Computed values

* a-Al₂O₃-coated a-SiO₂, Al atom (bonded to 4 O at 1.71 to 1.86 Å; 2.8 Å from the defect's centre; 0.7 Å into the amorphous Al2O3 from the interface) at an O vacancy (charge +2; 0.5 Å into the amorphous Al2O3 from the interface) in a stack: HSE06 ΔSCF (remark: atoms' shifts narrowly missed their lab check; one small model of the interface; includes a wider rearrangement of the stack; the frozen core made Al's shifts 12% off in test molecules) XPS binding-energy shift of Al 2p from the same atom's defect-free value 1.28 eV
* Al₂O₃/Si(001) interface, Al atom (bonded to 5 O at 1.86 to 1.98 Å; 1.8 Å from the defect's centre; 4.8 Å into the amorphous Al2O3 from the interface) at an O vacancy (charge 0; 4.3 Å into the amorphous Al2O3 from the interface) in a stack: HSE06 ΔSCF (remark: atoms' shifts narrowly missed their lab check; one small model of the interface; the frozen core made Al's shifts 12% off in test molecules) ΔBE(Al 2p) vs. the interior mean of defect-free amorphous Al₂O₃ -0.68 eV
* α-alumina [R3̄c, no. 167], Al-site Ga paired with O-site Cl (Ga_Al–Cl_O), charge -1, atom: Al with 5 O at 1.80 to 2.01 Å and 1 Cl at 2.16 Å, 2.2 Å from the defect: HSE06 ΔSCF on r2SCAN geometries (remark: such values missed their lab check, which had only other elements) E_B(Al 2p) − E_B(Al 2p, perfect crystal) -0.63 eV
* pseudomorphic Al0.25Ga0.75As on GaAs(001), Al atom (bonded to 4 As at 2.44 to 2.47 Å; 3.2 Å from the defect's centre; 3.5 Å into the Al0.25Ga0.75As from the interface) at interstitial H (charge +1; 5.6 Å into the Al0.25Ga0.75As from the interface) in a stack: r2SCAN ΔSCF on HSE06 geometries (remark: atoms' shifts narrowly missed their lab check; one small model of the interface; the alloy is an ordered stand-in; the frozen core made Al's shifts 12% off in test molecules) XPS binding-energy shift of Al 2p from the same atom's defect-free value 0.30 eV
* Al2O3 on In0.5Ga0.5As(110), Al atom (bonded to 1 F at 1.79 Å, 3 O at 1.83 to 1.90 Å and 1 As at 2.51 Å; bonded to the added F; 1.6 Å into the amorphous Al2O3 from the interface) at an As dangling bond (backed by two Ga and one In) with added F (charge -2; 0.7 Å into the amorphous Al2O3 from the interface) in a stack: PBEsol ΔSCF on HSE06 geometries (remark: atoms' shifts narrowly missed their lab check; one small model of the interface; the alloy is an ordered stand-in; the passivant doesn't stay bonded at the defect; the defect has rebonded away from its first site; the frozen core made Al's shifts 12% off in test molecules) XPS binding-energy shift of Al 2p from the same atom's defect-free value -1.13 eV, initial-state term of ΔE_B(Al 2p) relative to the same atom in the defect-free model -0.89 eV, screening part of the defect-induced Al 2p core-level shift (same atom, with vs. without the defect) -0.24 eV
* Si₃N₄/Al₀.₂₅Ga₀.₇₅N structure with polar interfaces, Al atom (bonded to 1 H at 1.76 Å and 4 N at 1.94 to 1.99 Å; bonded to the added H; 4.0 Å into the Al0.25Ga0.75N from the interface at the N face (000-1) of Al0.25Ga0.75N) at interstitial H (charge -1; 4.6 Å into the Al0.25Ga0.75N from the interface at the N face (000-1) of Al0.25Ga0.75N) in a stack: r2SCAN ΔSCF on HSE06 geometries (remark: atoms' shifts narrowly missed their lab check; one small model of the interface; the frozen core made Al's shifts 12% off in test molecules) XPS binding-energy shift of Al 2p from the same atom's defect-free value -0.64 eV
* a-Al₂O₃-coated a-In₃GaZn₂O₈, Al atom (bonded to 4 O at 1.78 to 1.89 Å; 1.9 Å from the defect's centre; 2.9 Å into the amorphous Al2O3 from the interface) at an O vacancy (charge 0; 3.3 Å into the amorphous Al2O3 from the interface) in a stack: HSE06 ΔSCF (remark: atoms' shifts narrowly missed their lab check; one small model of the interface; the frozen core made Al's shifts 12% off in test molecules) ΔBE(Al 2p) vs. the interior mean of defect-free amorphous Al₂O₃ -0.55 eV
* amorphous Al₂O₃ on the (001) surface of bixbyite In₂O₃, Al atom (bonded to 3 O at 1.74 to 1.81 Å and 1 Al at 2.69 Å; 1.5 Å from the defect's centre; 0.9 Å into the amorphous Al2O3 from the interface) at an O vacancy (charge 0; 1.9 Å into the amorphous Al2O3 from the interface) in a stack: HSE06 ΔSCF (remark: atoms' shifts narrowly missed their lab check; one small model of the interface; the frozen core made Al's shifts 12% off in test molecules) ΔBE(Al 2p) vs. the interior mean of defect-free amorphous Al₂O₃ -1.95 eV
* Al₂O₃/GaN(0001) stack, Al atom (bonded to 4 O at 1.76 to 1.86 Å; 2.1 Å from the defect's centre; 2.2 Å into the amorphous Al2O3 from the interface at the Ga face (0001) of GaN) at an O vacancy with added 2 H (charge +2; 0.9 Å into the amorphous Al2O3 from the interface at the Ga face (0001) of GaN) in a stack: r2SCAN ΔSCF on HSE06 geometries (remark: atoms' shifts narrowly missed their lab check; one small model of the interface; the glass has partly ordered; the frozen core made Al's shifts 12% off in test molecules) ΔBE(Al 2p) vs. the interior mean of defect-free amorphous Al₂O₃ 1.16 eV
* wurtzite AlN [P63mc], Ga on Al's site next to interstitial N, charge -3, atom: Al with 5 N at 1.85 to 2.06 Å, 2.0 Å from the defect: PBEsol ΔSCF on r2SCAN geometries (remark: such values missed their lab check, which had only other elements) E_B(Al 2p) − E_B(Al 2p, perfect crystal) -1.91 eV
* 4H-silicon carbide, C-site B paired with Si-site Al (B_C–Al_Si), 4H polytype, charge 0, on the C site with 4 Si at 1.89 Å and the Si site with 4 C at 1.89 to 1.90 Å, atom: Al with 3 C at 1.94 Å and 1 B at 2.30 Å, part of the defect: HSE06 ΔSCF on r2SCAN geometries (remark: such values missed their lab check, which had only other elements) Al 2p core-level binding energy shift relative to substitutional Al on the Si site in charge state -1 1.23 eV
* β-gallium oxide [C2/m, no. 12], Ga-site Sn paired with Ga-site Al (Sn_Ga–Al_Ga), charge +1, on the Ga site with 6 O at 1.94 to 2.07 Å, atom: Al with 6 O at 1.86 to 2.05 Å, part of the defect: r2SCAN ΔSCF (remark: such values missed their lab check, which had only other elements) Al 2p core-level binding energy shift relative to substitutional Al on the Ga site in charge state 0 0.47 eV, initial-state component of the Al 2p XPS chemical shift, referenced to aluminum substituting for gallium in the 0 charge state 0.47 eV, final-state component of the Al 2p CLS (vs. Al_Ga with q = 0) 0.00 eV
* Al2O3 on 4H-SiC(0001), Al atom (bonded to 1 O at 1.82 Å, 1 C at 2.04 Å and 2 Al at 2.49 to 2.52 Å; 1.2 Å from the defect's centre; 1.2 Å into the amorphous Al2O3 from the interface at the C face (000-1) of 4H-SiC) at an O vacancy (charge -2; 1.8 Å into the amorphous Al2O3 from the interface at the C face (000-1) of 4H-SiC) in a stack: PBEsol ΔSCF on HSE06 geometries (remark: atoms' shifts narrowly missed their lab check; one small model of the interface; the frozen core made Al's shifts 12% off in test molecules) ΔBE(Al 2p) vs. the interior mean of defect-free amorphous Al₂O₃ -3.72 eV, Al 2p ΔBE (initial-state part, ref. mean BE inside a-Al₂O₃ without the defect) -2.51 eV, Al 2p CLS, screening part (ref. mean line inside defect-free a-Al₂O₃) -1.21 eV
* A-type lanthanum oxide, O-site F paired with La-site Al (F_O–Al_La), charge +1, on the O site with 6 La at 2.73 Å, atom: Al with 4 O at 1.80 to 1.81 Å, part of the defect: PBEsol ΔSCF on r2SCAN geometries (remark: such values missed their lab check, which had only other elements) Al 2p core-level binding energy shift relative to substitutional Al on the La site in charge state 0 0.08 eV
* cubic yttrium oxide [Ia3̄, no. 206], Y-site Al paired with Y-site Al (Al_Y–Al_Y), charge 0, on the Y site with 6 O at 2.25 to 2.33 Å and the Y site with 6 O at 2.28 Å, atom: Al with 4 O at 1.82 to 1.89 Å, part of the defect: r2SCAN ΔSCF (remark: such values missed their lab check, which had only other elements) Al 2p core-level binding energy shift relative to substitutional Al on the Y site in charge state 0 -0.36 eV, initial-state component of the Al 2p XPS chemical shift, referenced to aluminum substituting for yttrium in the 0 charge state -0.38 eV, final-state component of the Al 2p CLS (vs. Al_Y with q = 0) 0.02 eV
* h-boron nitride, B antisite on the N site paired with B-site Al (B_N–Al_B), at the measured lattice, charge -2, atom: Al with 2 N at 1.77 Å and 1 B at 1.88 Å, part of the defect: HSE06 ΔSCF on r2SCAN geometries (remark: such values missed their lab check, which had only other elements) Al 2p core-level binding energy shift relative to substitutional Al on the B site in charge state 0 -2.54 eV